DFT results

1. orthorhombic V2O5 [Cmcm]: r2SCAN+rVV10 electron effective mass parallel to the layers 2.5 m_0, electron DOS mass mde 4.8 m_0, effective DOS Nc (T = 300 K) 2.6e+20 cm⁻³, energy separation between the two lowest conduction bands 0.00 eV, valence-band hole effective mass 5.2 m_0, in-plane hole mass 3.7 m_0
2. monoclinic ZrSe2S [P2_1/m]: r2SCAN+rVV10 electron effective mass parallel to the layers 0.41 m_0, electron DOS mass mde 1.0 m_0, effective DOS Nc (T = 300 K) 2.7e+19 cm⁻³, energy separation between the two lowest conduction bands 0.20 eV, valence-band hole effective mass 0.52 m_0, in-plane hole mass 0.37 m_0
3. monoclinic BiCaBS4 [C2/m]: r2SCAN+rVV10 electron effective mass parallel to the layers 0.56 m_0, electron DOS mass mde 0.64 m_0, effective DOS Nc (T = 300 K) 1.3e+19 cm⁻³, energy separation between the two lowest conduction bands 0.57 eV, valence-band hole effective mass 0.70 m_0, in-plane hole mass 0.52 m_0
4. SrIBr [C2/m]: r2SCAN+rVV10 electron effective mass parallel to the layers 0.60 m_0, electron DOS mass mde 1.5 m_0, effective DOS Nc (T = 300 K) 4.8e+19 cm⁻³, energy separation between the two lowest conduction bands 0.15 eV, valence-band hole effective mass 1.4 m_0, in-plane hole mass 2.4 m_0